Simulation summary

[DFT-r2SCAN] Gd2Pt (space group Pnma): d ln μ/d ln V of the magnetic moment μ = 0.13, bulk modulus under hydrostatic loading = 70.0 GPa
[DFT-r2SCAN] Mn2CoIr (space group I-4m2): d ln μ/d ln V of the magnetic moment μ = 0.83, bulk modulus under hydrostatic loading = 157 GPa
[r2SCAN+U] Sr3NiRh2O9 (space group P-3m1, No. 164): d ln μ/d ln V of the magnetic moment μ = 0.03, bulk modulus under hydrostatic loading = 160 GPa
[DFT-r2SCAN] Ti2PdPt (space group P4/mmm, No. 123): d ln μ/d ln V of the magnetic moment μ = 0.88, bulk modulus under hydrostatic loading = 186 GPa
[DFT-r2SCAN] EuScGe (space group I4/mmm): d ln μ/d ln V of the magnetic moment μ = 0.00, bulk modulus under hydrostatic loading = 51.0 GPa
[DFT-r2SCAN] CrPt5P (space group P4/mmm): d ln μ/d ln V of the magnetic moment μ = 0.45, bulk modulus under hydrostatic loading = 231 GPa
[DFT-r2SCAN] orthorhombic Cr2B: d ln μ/d ln V of the magnetic moment μ = 17.6, bulk modulus under hydrostatic loading = 125 GPa
[DFT-r2SCAN] CeAu2Al2 (space group P4/nmm, No. 129): d ln μ/d ln V of the magnetic moment μ = 0.55, bulk modulus under hydrostatic loading = 101 GPa
[DFT-r2SCAN] Ag2PtO4 (space group C2/m, No. 12): d ln μ/d ln V of the magnetic moment μ = -0.04, bulk modulus under hydrostatic loading = 67.8 GPa
[DFT-r2SCAN] La9MgIn2 (space group P4/mmm, No. 123): d ln μ/d ln V of the magnetic moment μ = 23.2, bulk modulus under hydrostatic loading = 32.9 GPa
[r2SCAN+rVV10] GdTe (space group Fm-3m): d ln μ/d ln V of the magnetic moment μ = 0.05, bulk modulus under hydrostatic loading = 65.0 GPa
[DFT-r2SCAN] Hf2V3Fe (space group R-3m, No. 166): d ln μ/d ln V of the magnetic moment μ = 9.21, bulk modulus under hydrostatic loading = 115 GPa
[DFT-r2SCAN] Cr5Se8 (space group C2/m): d ln μ/d ln V of the magnetic moment μ = 0.43, bulk modulus under hydrostatic loading = 40.3 GPa
[DFT-r2SCAN] EuMg2H6 (space group P4/mmm, No. 123): d ln μ/d ln V of the magnetic moment μ = 0.00, bulk modulus under hydrostatic loading = 44.8 GPa
[DFT-r2SCAN] B19 TiPd: d ln μ/d ln V of the magnetic moment μ = 0.88, bulk modulus under hydrostatic loading = 161 GPa
[DFT-r2SCAN] Ba4Ir (space group I41/amd): d ln μ/d ln V of the magnetic moment μ = -1.31, bulk modulus under hydrostatic loading = 13.9 GPa